DFT results

Q: What does LAK on r²SCAN geometries give for an O atom (bonded to 2 In and 1 Ga; 3.39 Å from the defect) at interstitial H (charge -1; as a hydroxyl; nearest metals Ga at 2.4 Å, In at 2.6 Å, Ga at 2.8 Å, In at 3.0 Å and In at 3.1 Å) in a-InGaO (In:Ga = 2:1) (remark: such values missed their lab check; a learned potential made the glass; metals trap two of the electrons, and in HSE06 such forms are almost never as stable as charge +1)?
A: The electric quadrupole coupling constant C_Q of the O-17 nucleus is 5.39 MHz.

Task: estimate the r²SCAN with semicore states result for an O atom (bonded to 1 In and 2 Zn at 1.94 to 2.08 Å) in amorphous In-Ga-Zn oxide (In:Ga:Zn = 2:1:2) (defect-free, quenched sample 7) (remark: such values missed their lab check; a learned potential made the glass).
Answer: electric quadrupole coupling constant C_Q of the O-17 nucleus -2.93 MHz

Task: estimate the HSE06 on r²SCAN geometries result for an O atom (bonded to 1 In and 2 Zn; 3.20 Å from the defect) at interstitial H (charge -1; as H on metal; nearest metals In at 1.8 Å, Zn at 2.6 Å, In at 3.1 Å, Zn at 3.1 Å and Zn at 3.1 Å) in amorphous In-Zn oxide (In:Zn = 1:1) (remark: such values missed their lab check; a learned potential made the glass; usually not the lowest form at this charge).
Answer: electric quadrupole coupling constant C_Q of the O-17 nucleus 5.35 MHz

Task: estimate the r²SCAN with semicore states result for an O atom (bonded to 2 Ga and 1 Zn at 1.81 to 2.07 Å) in a-GaZnO (Ga:Zn = 2:1) (quenched structure 4, no defects) (remark: such values missed their lab check; a learned potential made the glass).
Answer: electric quadrupole coupling constant C_Q of the O-17 nucleus 5.35 MHz